Simulation summary

We ran r²SCAN on LuNbS3O (C2) and found that its direction-averaged hole mass m_h (harmonic mean) is 1.146 mₑ and its largest normal-mode wavenumber at the simulation cell's Brillouin-zone center is 635.4 cm-1.
We ran r2SCAN+D3(BJ)-ATM on ScAuS2 (P3m1) and found that its direction-averaged hole mass m_h (harmonic mean) is 0.438 mₑ.
When BaRuCdH6 (Cm) is calculated with r²SCAN (remark: doubtful), the direction-averaged hole mass m_h (harmonic mean) is 2.157 mₑ.
When Sn2PbSiO8 (Cmmm) is calculated with r2SCAN+rVV10, the direction-averaged hole mass m_h (harmonic mean) is 1.672 mₑ.
When KCdSbBrF5 (P1) is calculated with GGA-PBEsol (remark: doubtful), the direction-averaged hole mass m_h (harmonic mean) is 3.994 mₑ.
We ran WC on RbK2TlBr4 (P2/m) (remark: doubtful) and found that its direction-averaged hole mass m_h (harmonic mean) is 1.671 mₑ.
We ran SCAN+rVV10 on CsNa2LaCl6 (R3) (remark: doubtful) and found that its direction-averaged hole mass m_h (harmonic mean) is 2.810 mₑ.
When Na3Li2InO4 (C2) is calculated with GAM, the direction-averaged hole mass m_h (harmonic mean) is 1.813 mₑ.
We ran TASK on Ga2B2N3As (Cm) and found that its direction-averaged hole mass m_h (harmonic mean) is 0.366 mₑ.
We ran HISS on AlInNb2O8 (P2) and found that its direction-averaged hole mass m_h (harmonic mean) is 1.793 mₑ, its Hill shear modulus is 85.60 GPa, its VRH-averaged elastic modulus E is 227.6 GPa, its largest normal-mode wavenumber at the simulation cell's Brillouin-zone center is 867.3 cm-1, its ΔE_mix vs. P2/c InNbO4 and P2/c AlNbO4 is 32.12 meV per atom and its ν_VRH is 0.329.
When CdHgZn2S4 (R3m) is calculated with r2SCAN+rVV10, the direction-averaged hole mass m_h (harmonic mean) is 0.390 mₑ.
We ran LDA on Cs4KCuO2Se (P4/mmm) (remark: doubtful) and found that its direction-averaged hole mass m_h (harmonic mean) is 1.987 mₑ.
When FeOsC8O8 (C2/m) is calculated with LDA+U, the direction-averaged hole mass m_h (harmonic mean) is 3.632 mₑ.
When HfSnGe2O8 (Pmmm) is calculated with vdW-DF3-opt1, the direction-averaged hole mass m_h (harmonic mean) is 1.514 mₑ.
We ran optB86b-vdW+U on NaTlFe2S4 (C2) and found that its direction-averaged hole mass m_h (harmonic mean) is 0.610 mₑ and its maximum local spin moment is 3.526 μ_B.
We ran r2SCAN+D3(BJ) on Ba2SeH2 (I4/mmm) (remark: doubtful) and found that its direction-averaged hole mass m_h (harmonic mean) is 2.025 mₑ.
When Pb2TiHfO6 (P4mm) is calculated with WC, the direction-averaged hole mass m_h (harmonic mean) is 0.524 mₑ.
When LaMnBiO6 (P312) is calculated with r2SCAN+rVV10 (remark: not the ground state; doubtful), the direction-averaged hole mass m_h (harmonic mean) is 3.655 mₑ.
We ran r²SCAN on KVBr4Cl2 (I-4m2) and found that its direction-averaged hole mass m_h (harmonic mean) is 1.878 mₑ.
When HfSn5Se12 (C2) is calculated with LDA, the direction-averaged hole mass m_h (harmonic mean) is 1.425 mₑ.
When K3H2F (Immm) is calculated with LDA, the direction-averaged hole mass m_h (harmonic mean) is 1.545 mₑ.
We ran r²SCAN on CaScCuTe3 (P2_1/m) and found that its direction-averaged hole mass m_h (harmonic mean) is 0.413 mₑ.
When LuBiO4 (C2/c) is calculated with GGA-PBEsol, the direction-averaged hole mass m_h (harmonic mean) is 2.498 mₑ, the Hill shear modulus is 57.45 GPa, the VRH-averaged elastic modulus E is 152.1 GPa, the ν_VRH is 0.323 and the longitudinal sound velocity v_l (polycrystalline) is 4.734 km s⁻¹.
We ran PBEsol+D3 on Ba3CdO4 (Cmmm) (remark: doubtful) and found that its direction-averaged hole mass m_h (harmonic mean) is 0.884 mₑ.